DFT results

- MgTiW(PO4)3 [Cc]: r2SCAN+U electron DOS effective mass 7.8 m0, CB effective density of states at 300 K 5.5e+20 cm^-3, E(next same-spin CB) − E(lowest CB) 0.00 eV, separation between the spin-up and spin-down conduction band minima 0.84 eV, hole effective mass 44 m0, hole DOS mass mdh 12 m0
- Rb2Na2SiO4 [Pbca]: r2SCAN energy separation ΔE to the next valence band 0.00 eV
- NaTl2Cu2F7 [I4/mmm]: r2SCAN NN Cu–F separation 1.90 Å, NN Na–F separation 2.73 Å, NN Tl–F separation 2.88 Å
- NdGa6 [P4/nbm]: r2SCAN mass per unit volume 6.79 g/cc
- CuAm3GeS7 [P63]: r2SCAN atomic volume 21.5 Å³ per atom
- Ca3CuON2 [P4/mmm]: r2SCAN G 57.6 GPa, tensile modulus 145 GPa, Poisson ratio 0.26, mass per unit volume 3.64 g/cc, bulk modulus 98.7 GPa, universal anisotropic index 0.34
- BaPt2InSn [P21/m]: r2SCAN interband ε2 at 0.5 eV 70, interband ε2 at 0.75 eV 43, interband ε2 at 1 eV 34, interband ε2 at 1.25 eV 26, interband ε2 at 1.5 eV 25, interband ε2 at 2 eV 16
- BaZn2SnBi [P4/nmm]: r2SCAN+rVV10 mean imaginary dielectric constant ε₂ due to interband transitions at wavelengths of 800 to 2500 nm 17
- K2CeTeO6 [Fm-3m]: r2SCAN K 3p electron count per atom (filled states) 6.0, mean energy of the filled potassium 3p states measured from the valence band edge -11.40 eV, Ce 5d electron count per atom (filled states) 1.5, mean energy of the filled cerium 5d states measured from the valence band edge -2.86 eV, Ce 4f electron count per atom (filled states) 0.9, mean energy of the filled cerium 4f states measured from the valence band edge -1.52 eV
- CaLa2Ag3 [P4/mmm]: r2SCAN La 5d electron count per atom (filled states) 2.4, centroid of the occupied La 5d PDOS (EF = 0) -1.70 eV, La 4f electron count per atom (filled states) 0.1, centroid of the occupied La 4f PDOS (EF = 0) -1.53 eV, Ag 4d electron count per atom (filled states) 9.8, centroid of the occupied Ag 4d PDOS (EF = 0) -5.02 eV
- YMg3Sn6 [P21/m]: r2SCAN calculated band gap including spin-orbit coupling 0.00 eV
- CsNaHfBr6 [P-31c]: r2SCAN+rVV10 calculated lowest direct energy gap with spin–orbit effects 3.78 eV
- aragonite-type AmBO3: r2SCAN energy above the convex hull 22 meV per atom, crystal binding energy relative to isolated atoms 6.42 eV/atom, mass per unit volume 8.63 g/cc, formation enthalpy with spin-orbit coupling -3.033 eV/atom
- KEu2F8 [C2/m]: r2SCAN average K Bader charge 0.92 e, average Eu Bader charge 2.44 e, average F Bader charge -0.73 e
- Ca2Pt6AsP [Pmmn]: r2SCAN NN Pt–P separation 2.31 Å, NN Pt–As separation 2.44 Å, NN Ca–Pt separation 3.04 Å
- Li3Y2US6 [C2/m]: r2SCAN NN Li–S separation 2.67 Å, NN Y–S separation 2.74 Å, NN U–S separation 2.80 Å
- ordered ScHf0.25Zr0.75 [Pmn21]: r2SCAN G 38.6 GPa, tensile modulus 98.9 GPa, Poisson ratio 0.28, mass per unit volume 5.50 g/cc, bulk modulus 74.8 GPa, universal anisotropic index 0.05
- Ca2MnRh4As3 [P-4m2]: r2SCAN atomic volume 17.6 Å³ per atom
- Ti4Nb4Ir [I4/mmm]: r2SCAN real part of the relative permittivity at 633 nm -6.2, absorptive part ε2 of the complex permittivity for 633 nm light 28
- La2Pt4In3Sn [P-4m2]: r2SCAN mass per unit volume 11 g/cc
- Cs2K4Fe2O5 [C2/m]: r2SCAN+U stiffness coefficient c46 8.9 GPa
- Sc2MnRh5B2 [P4/mbm]: r2SCAN spontaneous magnetization 0.37 T, spin polarisation at the Fermi level 27 %
- Ag5CoF8 [I-4]: r2SCAN+U valence-band effective DOS at 300 K 1.6e+20 cm^-3, separation of the two highest valence bands in the VBM spin channel 0.13 eV, energy distance to the opposite-spin VBM 0.05 eV
- RbMgNpBr6 [P-31c]: r2SCAN+U energy above the convex hull 33 meV per atom, mass per unit volume 3.99 g/cc